Computed values

Q: What does PBE0@PBE give for an atomically thin sheet of Sn3PtSe8 (tin platinum selenide) [C2/m] (1-layer-thick film)?
A: The theoretical minimum direct energy gap is 2.309 eV.

Task: estimate the HSE06@PBE result for the (11-20) surface of CdZnS2 [P3m1] (5.9 Å film).
Answer: theoretical band gap 3.27 eV

Task: estimate the hybrid DFT (HSE06) result for an atomically thin sheet of GeSb2Se2Te2 [R3m] (2 monolayers).
Answer: theoretical minimum direct energy gap 0.343 eV

Task: estimate the rev-vdW-DF2 result for an atomically thin sheet of ordered WS1.5Se0.5 [P2/m] (4 monolayers).
Answer: conduction band minimum below the vacuum level 4.03 eV